Relaxed structures from a DFT study of O on S's site at the Zn core of the 30° Shockley partial in ZnS (F-43m)

They can include metastable forms and reference structures, such as a clean host or a free molecule. Learned potentials proposed many of the starting structures, and made any amorphous part.

The defect in the dipole's cell (OS287Zn288), relaxed in r2SCAN:
576
Lattice="20.4859 -18.6917 0.9476 19.2474 18.6917 -1.1336 0 0 15.2456" pbc="T T T"
Zn 12.669 9.676 -0.459
Zn 25.905 9.763 -0.527
S 12.69 12.037 -0.46
S 25.899 12.07 -0.488
S 21.563 5.83 -0.362
Zn 17.112 6.577 -0.361
Zn 23.746 6.631 -0.428
S 17.104 8.92 -0.397
S 23.72 8.946 -0.442
Zn 19.305 9.706 -0.393
S 19.317 12.041 -0.375
Zn 14.911 12.795 -0.387
Zn 21.524 12.837 -0.403
Zn 21.621 3.502 -0.27
S 21.553 15.168 -0.338
Zn 17.179 15.932 -0.301
Zn 26.116 0.758 -0.152
S 24.077 -0.316 -0.079
Zn 19.613 0.388 -0.088
Zn 12.995 0.329 -0.021
S 22.037 -3.465 0.091
Zn 17.56 -2.727 0.092
Zn 24.229 -2.675 0.114
S 15.393 -3.52 0.167
S 28.745 -3.425 0.221
Zn 28.733 -5.816 0.309
S 13.261 -6.664 0.356
Zn 11.037 -2.73 0.389
Zn 30.988 -2.775 0.543
Zn 8.858 -5.837 0.554
S 8.841 -3.542 0.639
S 35.439 -3.547 0.628
Zn 4.518 -2.709 0.743
S 4.582 -0.376 0.85
S 31.172 -0.399 0.815
S 37.765 -0.416 0.759
Zn 35.599 0.38 0.804
Zn 2.421 0.408 0.915
Zn 9.14 0.309 0.964
S 35.732 2.709 0.983
Zn 4.834 3.516 1.095
Zn 31.399 3.595 1.09
S 9.329 2.678 1.222
S 31.427 5.887 1.181
Zn 29.238 0.615 1.309
S 29.169 2.862 1.303
Zn 25.007 3.453 1.33
Zn 7.121 6.594 1.254
Zn 27.022 6.685 1.348
S 11.563 5.764 1.417
S 24.885 5.784 1.435
S 27.014 8.982 1.366
Zn 24.814 12.867 1.429
Zn 11.578 3.374 1.465
Zn 13.769 6.543 1.497
Zn 20.438 6.605 1.538
S 13.778 8.905 1.455
S 20.418 8.935 1.512
Zn 15.986 9.678 1.507
Zn 22.614 9.727 1.47
S 16.008 12.027 1.519
S 22.615 12.052 1.496
Zn 18.22 12.812 1.535
S 16.13 2.708 1.611
S 22.81 2.725 1.603
Zn 18.313 3.485 1.638
S 18.248 5.821 1.552
S 18.261 15.152 1.599
Zn 20.477 15.955 1.578
S 20.744 -0.393 1.829
S 27.278 -0.339 1.773
Zn 16.317 0.374 1.82
Zn 22.899 0.406 1.811
S 14.172 -0.411 1.888
S 23.081 -15.945 2.026
S 18.695 -3.502 2.003
S 25.356 -3.473 2.037
Zn 20.876 -2.725 1.984
Zn 18.698 -15.175 2.06
S 18.758 -12.844 2.128
S 25.373 -12.827 2.118
Zn 20.968 -12.052 2.101
S 20.985 -9.714 2.12
Zn 23.191 -8.938 2.126
S 16.557 -6.618 2.146
S 23.187 -6.592 2.09
Zn 18.744 -5.831 2.088
Zn 25.389 -5.831 2.127
Zn 14.262 -2.728 2.068
Zn 27.55 -2.709 2.074
Zn 14.394 -12.047 2.209
S 14.385 -9.739 2.248
S 27.621 -9.731 2.193
Zn 16.579 -8.938 2.165
S 29.846 -6.603 2.23
Zn 29.836 -8.98 2.283
Zn 12.16 -5.869 2.268
S 12.127 -3.583 2.257
Zn 9.971 -8.937 2.39
S 9.956 -6.637 2.441
Zn 32.074 -5.887 2.389
S 32.108 -3.522 2.45
Zn 34.35 -2.774 2.537
S 5.581 -3.509 2.635
Zn 7.796 -2.694 2.565
S 7.836 -0.388 2.749
S 34.474 -0.424 2.7
Zn 32.346 0.429 2.74
Zn 38.876 0.39 2.673
S 1.313 -0.396 2.813
Zn 5.706 0.406 2.761
Zn 34.665 3.52 2.891
S 5.93 2.747 3.002
S 32.439 2.74 2.982
Zn 8.203 3.437 3.113
Zn 30.344 6.681 3.106
S 8.22 5.811 3.168
S 28.142 5.921 3.248
Zn 28.111 3.634 3.264
Zn 10.447 6.546 3.306
S 10.453 8.922 3.256
Zn 25.906 9.758 3.283
S 25.899 12.066 3.322
S 12.771 2.671 3.415
S 26.001 2.737 3.387
S 14.916 5.804 3.415
S 21.572 5.825 3.439
Zn 23.763 6.588 3.354
S 17.104 8.92 3.416
S 23.729 8.918 3.356
Zn 12.668 9.675 3.354
Zn 19.306 9.704 3.42
S 12.69 12.036 3.353
S 19.317 12.04 3.438
Zn 14.91 12.794 3.425
Zn 21.524 12.837 3.409
S 19.477 2.718 3.545
Zn 14.961 3.453 3.495
Zn 21.66 3.502 3.509
Zn 17.115 6.577 3.452
S 21.553 15.168 3.474
Zn 17.179 15.932 3.512
S 10.935 -0.538 3.697
S 17.455 -0.397 3.74
S 24.027 -0.4 3.733
Zn 19.617 0.39 3.722
Zn 26.16 0.44 3.689
Zn 12.995 0.33 3.79
Zn 21.993 -15.169 3.935
S 22.007 -3.501 3.903
Zn 17.563 -2.724 3.902
Zn 24.197 -2.736 3.927
S 19.772 -15.966 3.958
S 22.058 -12.829 4.003
Zn 17.673 -12.056 4.039
Zn 24.278 -12.056 4.022
S 24.301 -9.706 4.035
Zn 19.878 -8.943 4.026
S 19.861 -6.61 3.997
S 26.523 -6.587 4.043
Zn 22.056 -5.839 3.99
S 15.395 -3.514 3.978
S 28.741 -3.427 4.019
S 15.467 -12.853 4.104
S 17.678 -9.729 4.065
Zn 26.517 -8.951 4.089
Zn 15.442 -5.83 4.055
Zn 28.732 -5.819 4.115
Zn 13.288 -8.953 4.164
S 13.267 -6.651 4.167
Zn 11.037 -2.73 4.199
S 11.08 -9.712 4.284
Zn 8.858 -5.839 4.363
S 8.841 -3.543 4.449
S 35.439 -3.548 4.44
Zn 30.983 -2.778 4.352
Zn 4.518 -2.709 4.554
S 31.175 -0.4 4.624
S 37.765 -0.416 4.571
Zn 35.6 0.381 4.616
S 4.581 -0.376 4.662
Zn 2.421 0.407 4.727
Zn 9.141 0.309 4.776
S 35.726 2.711 4.788
Zn 4.833 3.515 4.906
Zn 31.457 3.604 4.925
S 9.33 2.678 5.034
S 31.444 5.896 4.995
Zn 29.248 0.628 5.124
Zn 7.12 6.593 5.066
S 29.242 2.872 5.159
S 11.564 5.765 5.229
Zn 27.03 6.689 5.165
S 27.017 8.989 5.179
Zn 24.815 12.865 5.239
Zn 11.58 3.375 5.278
Zn 24.9 3.529 5.325
S 24.867 5.842 5.281
Zn 13.771 6.543 5.31
Zn 20.449 6.598 5.348
S 13.778 8.905 5.268
S 20.424 8.929 5.32
Zn 15.988 9.677 5.319
Zn 22.623 9.715 5.27
S 16.008 12.026 5.332
S 22.618 12.044 5.302
Zn 18.221 12.81 5.348
S 16.139 2.709 5.419
S 22.75 2.712 5.442
Zn 18.326 3.482 5.442
S 18.257 5.818 5.361
S 18.26 15.151 5.411
Zn 20.477 15.954 5.39
S 20.737 -0.401 5.642
S 27.317 -0.382 5.634
Zn 16.32 0.375 5.631
Zn 22.899 0.389 5.622
S 14.174 -0.408 5.699
S 23.079 -15.946 5.838
S 18.689 -3.506 5.816
S 25.356 -3.489 5.849
Zn 20.869 -2.732 5.797
Zn 18.694 -15.177 5.868
S 18.756 -12.846 5.938
S 25.372 -12.828 5.929
Zn 20.966 -12.056 5.912
S 20.983 -9.719 5.931
Zn 23.19 -8.946 5.938
S 23.184 -6.601 5.902
Zn 18.743 -5.833 5.901
Zn 25.388 -5.844 5.94
Zn 14.263 -2.726 5.88
Zn 27.562 -2.75 5.896
Zn 14.408 -12.04 6.023
S 27.619 -9.733 6.004
Zn 16.584 -8.936 5.977
S 16.556 -6.617 5.959
S 29.843 -6.603 6.041
S 14.391 -9.733 6.061
Zn 29.834 -8.98 6.094
Zn 12.161 -5.864 6.08
S 12.128 -3.579 6.069
Zn 9.973 -8.929 6.204
Zn 32.071 -5.887 6.201
S 9.957 -6.63 6.253
S 32.106 -3.521 6.261
Zn 34.349 -2.776 6.348
S 5.582 -3.51 6.446
Zn 7.797 -2.694 6.375
S 34.477 -0.426 6.512
Zn 38.876 0.389 6.485
S 1.313 -0.397 6.625
S 7.836 -0.388 6.56
Zn 5.707 0.406 6.572
Zn 32.349 0.427 6.552
Zn 34.688 3.522 6.711
S 5.93 2.747 6.813
S 32.471 2.736 6.815
Zn 8.203 3.438 6.924
Zn 30.35 6.682 6.916
S 8.219 5.812 6.98
Zn 28.11 3.641 7.082
S 28.145 5.925 7.063
Zn 10.446 6.548 7.117
S 10.451 8.925 7.068
Zn 25.908 9.764 7.096
S 25.901 12.071 7.134
S 12.777 2.673 7.226
S 14.92 5.803 7.226
Zn 23.75 6.622 7.197
S 17.109 8.917 7.226
S 23.725 8.942 7.179
Zn 12.667 9.676 7.165
Zn 19.313 9.699 7.23
S 12.687 12.038 7.165
S 19.32 12.036 7.248
Zn 14.908 12.795 7.236
Zn 21.528 12.829 7.218
S 26 2.749 7.28
Zn 14.97 3.453 7.307
Zn 21.634 3.5 7.349
S 21.569 5.825 7.261
Zn 17.122 6.573 7.262
S 21.555 15.162 7.284
Zn 17.177 15.932 7.323
S 19.459 2.713 7.368
S 10.937 -0.535 7.51
S 24.026 -0.405 7.546
Zn 19.614 0.385 7.534
Zn 26.149 0.446 7.513
S 17.451 -0.399 7.552
Zn 12.997 0.332 7.602
Zn 21.99 -15.171 7.747
S 22.007 -3.503 7.714
Zn 17.561 -2.726 7.714
Zn 24.197 -2.742 7.736
S 19.768 -15.966 7.769
S 22.057 -12.831 7.815
Zn 24.277 -12.059 7.834
S 24.3 -9.71 7.848
Zn 19.88 -8.943 7.838
S 19.862 -6.611 7.809
Zn 22.056 -5.841 7.801
S 15.393 -3.515 7.79
S 28.744 -3.44 7.844
S 15.475 -12.851 7.919
Zn 17.679 -12.054 7.852
S 17.681 -9.728 7.878
Zn 26.516 -8.956 7.902
S 26.522 -6.592 7.858
Zn 15.441 -5.83 7.867
Zn 28.733 -5.829 7.932
Zn 13.289 -8.951 7.976
S 13.267 -6.65 7.979
Zn 11.038 -2.726 8.011
S 11.081 -9.71 8.096
Zn 8.859 -5.834 8.176
Zn 30.985 -2.779 8.164
S 8.843 -3.539 8.261
S 35.436 -3.548 8.252
Zn 4.518 -2.711 8.365
S 31.173 -0.4 8.435
S 37.765 -0.416 8.383
Zn 35.599 0.381 8.429
S 4.582 -0.377 8.473
Zn 2.421 0.408 8.538
Zn 9.14 0.309 8.587
S 35.731 2.71 8.611
Zn 4.833 3.516 8.717
Zn 31.46 3.603 8.741
S 9.33 2.679 8.844
S 31.444 5.896 8.807
Zn 29.249 0.63 8.943
Zn 7.12 6.595 8.878
S 29.244 2.873 8.98
S 11.564 5.766 9.039
Zn 27.029 6.69 8.982
S 27.017 8.991 8.992
Zn 11.579 3.375 9.087
S 24.866 5.847 9.11
Zn 13.771 6.543 9.118
S 13.779 8.905 9.077
S 20.424 8.929 9.136
Zn 15.988 9.677 9.127
Zn 22.622 9.717 9.098
S 16.009 12.026 9.141
S 22.618 12.045 9.119
Zn 24.816 12.866 9.052
S 16.141 2.71 9.237
Zn 24.902 3.536 9.222
S 18.257 5.818 9.178
Zn 20.45 6.597 9.17
Zn 18.221 12.81 9.156
S 18.261 15.15 9.221
Zn 20.478 15.953 9.198
S 22.754 2.712 9.272
Zn 18.33 3.482 9.27
Zn 16.32 0.376 9.444
Zn 22.899 0.389 9.438
S 14.174 -0.408 9.511
S 20.737 -0.401 9.453
S 27.317 -0.379 9.453
S 23.079 -15.946 9.648
S 18.689 -3.506 9.628
Zn 20.869 -2.732 9.608
Zn 18.698 -15.177 9.684
S 25.372 -12.827 9.742
Zn 20.968 -12.055 9.725
S 20.984 -9.718 9.744
S 23.184 -6.601 9.714
Zn 18.743 -5.833 9.713
S 25.355 -3.488 9.661
Zn 14.264 -2.726 9.693
Zn 27.559 -2.746 9.712
S 18.758 -12.846 9.752
Zn 14.409 -12.039 9.835
S 27.619 -9.731 9.819
Zn 16.585 -8.936 9.789
Zn 23.19 -8.945 9.75
S 16.557 -6.617 9.77
Zn 25.387 -5.843 9.752
S 14.392 -9.733 9.872
Zn 29.833 -8.976 9.91
S 29.841 -6.598 9.862
Zn 12.162 -5.864 9.892
S 12.128 -3.578 9.881
Zn 9.973 -8.928 10.015
Zn 32.07 -5.885 10.014
S 9.957 -6.629 10.065
S 32.103 -3.52 10.076
Zn 34.347 -2.775 10.161
Zn 7.797 -2.694 10.188
S 5.582 -3.51 10.258
S 34.473 -0.424 10.324
Zn 38.877 0.389 10.296
S 1.314 -0.397 10.435
S 7.836 -0.387 10.371
Zn 5.707 0.406 10.383
Zn 32.345 0.43 10.364
Zn 34.676 3.521 10.529
S 5.93 2.748 10.624
S 32.455 2.738 10.642
Zn 8.203 3.438 10.735
Zn 30.344 6.681 10.726
S 8.22 5.812 10.791
Zn 28.117 3.636 10.905
S 28.142 5.923 10.877
Zn 10.447 6.547 10.927
S 10.454 8.924 10.879
Zn 25.906 9.76 10.909
S 25.899 12.068 10.947
S 12.772 2.671 11.036
S 14.916 5.804 11.036
Zn 23.76 6.599 11.039
S 17.105 8.92 11.037
S 23.727 8.926 11.003
Zn 12.669 9.676 10.975
Zn 19.307 9.704 11.04
S 12.69 12.037 10.975
Zn 14.911 12.794 11.046
Zn 21.525 12.837 11.029
Zn 14.962 3.453 11.116
S 21.572 5.824 11.083
Zn 17.115 6.577 11.072
S 19.318 12.04 11.058
S 21.554 15.168 11.095
Zn 17.179 15.932 11.133
S 19.485 2.719 11.193
S 26.008 2.753 11.173
Zn 21.671 3.501 11.194
S 10.935 -0.538 11.322
Zn 19.617 0.389 11.346
Zn 26.154 0.449 11.331
S 17.455 -0.396 11.365
S 24.027 -0.4 11.36
Zn 12.995 0.33 11.413
S 22.007 -3.5 11.525
Zn 17.564 -2.724 11.527
Zn 24.196 -2.735 11.546
S 19.774 -15.966 11.582
Zn 21.995 -15.168 11.559
S 22.059 -12.829 11.628
Zn 24.278 -12.054 11.647
S 19.862 -6.61 11.621
Zn 22.057 -5.838 11.613
S 15.396 -3.514 11.602
S 15.471 -12.852 11.733
Zn 17.676 -12.054 11.665
S 17.68 -9.728 11.691
S 24.301 -9.705 11.661
Zn 19.879 -8.942 11.651
Zn 26.517 -8.948 11.716
S 26.522 -6.582 11.673
Zn 15.442 -5.83 11.679
S 28.731 -3.411 11.673
Zn 13.289 -8.952 11.787
S 13.267 -6.651 11.79
Zn 28.728 -5.808 11.751
Zn 11.037 -2.729 11.824
S 11.081 -9.711 11.906
Zn 8.858 -5.838 11.989
Zn 30.979 -2.773 11.978
S 8.842 -3.542 12.073
S 35.439 -3.548 12.062
Zn 4.519 -2.709 12.177
S 31.163 -0.395 12.245
S 37.765 -0.416 12.193
Zn 35.6 0.381 12.24
S 4.582 -0.376 12.284
Zn 2.422 0.408 12.349
Zn 9.14 0.309 12.398
S 35.735 2.71 12.42
Zn 4.834 3.516 12.529
Zn 31.419 3.602 12.568
S 31.432 5.892 12.62
Zn 29.245 0.647 12.74
S 9.329 2.678 12.656
Zn 7.122 6.595 12.689
S 29.19 2.884 12.837
Zn 27.017 6.685 12.798
S 27.014 8.982 12.805
Zn 11.578 3.374 12.899
S 11.563 5.765 12.85
S 24.879 5.791 12.949
Zn 13.769 6.543 12.93
S 13.778 8.905 12.888
S 20.418 8.935 12.946
Zn 15.987 9.678 12.939
Zn 22.614 9.729 12.902
S 22.615 12.054 12.928
Zn 24.815 12.867 12.863
S 16.131 2.708 13.044
S 18.249 5.821 12.986
Zn 20.439 6.605 12.979
S 16.009 12.027 12.952
Zn 18.221 12.812 12.968
S 18.261 15.151 13.032
Zn 20.478 15.955 13.011
S 22.819 2.721 13.122
Zn 18.314 3.486 13.07
Zn 25.016 3.464 13.221
S 14.173 -0.41 13.322
S 20.741 -0.395 13.266
S 27.297 -0.298 13.308
Zn 16.318 0.375 13.254
Zn 22.897 0.398 13.253
S 18.695 -3.503 13.44
Zn 20.876 -2.725 13.421
S 23.081 -15.946 13.461
Zn 18.701 -15.175 13.495
Zn 20.969 -12.051 13.537
S 23.188 -6.589 13.527
Zn 18.744 -5.831 13.525
S 25.358 -3.465 13.475
Zn 14.262 -2.728 13.504
Zn 27.548 -2.69 13.545
S 18.759 -12.843 13.563
S 25.374 -12.826 13.553
Zn 14.399 -12.044 13.648
S 20.987 -9.713 13.556
S 27.621 -9.73 13.629
Zn 16.581 -8.937 13.602
Zn 23.192 -8.935 13.563
S 16.557 -6.618 13.582
Zn 25.39 -5.824 13.567
S 14.387 -9.736 13.685
Zn 29.836 -8.977 13.718
S 29.845 -6.6 13.667
Zn 12.159 -5.869 13.704
S 12.127 -3.583 13.693
Zn 9.97 -8.937 13.828
Zn 32.073 -5.884 13.824
S 9.956 -6.637 13.878
S 32.106 -3.518 13.883
Zn 34.35 -2.775 13.97
Zn 7.797 -2.693 13.999
S 5.581 -3.509 14.069
S 34.472 -0.425 14.133
Zn 38.877 0.39 14.107
S 1.314 -0.396 14.247
S 7.836 -0.387 14.183
Zn 5.706 0.406 14.195
Zn 32.343 0.426 14.173
Zn 34.681 3.522 14.334
S 5.93 2.748 14.436
S 32.462 2.733 14.438
Zn 8.203 3.437 14.547
Zn 30.305 6.637 14.539
S 8.22 5.812 14.602
Zn 27.853 3.552 14.725
S 28.096 5.85 14.686
Zn 10.447 6.546 14.739
S 10.454 8.923 14.689
S 12.771 2.67 14.848
S 14.914 5.804 14.848
O 26.015 2.764 14.904
Zn 14.96 3.453 14.928
S 19.453 2.715 14.99
S 10.935 -0.539 15.133
S 17.451 -0.4 15.175
S 19.774 -15.966 15.393
Zn 21.994 -15.168 15.37
S 22.06 -12.828 15.438
S 19.873 -6.596 15.432
Zn 22.069 -5.811 15.424
S 15.471 -12.851 15.542
Zn 17.677 -12.05 15.475
Zn 24.279 -12.054 15.457
S 17.684 -9.723 15.501
S 24.302 -9.704 15.47
Zn 19.884 -8.931 15.461
Zn 26.518 -8.949 15.525
S 26.524 -6.583 15.48
Zn 15.435 -5.837 15.49
Zn 13.27 -8.97 15.599
S 11.062 -9.745 15.718
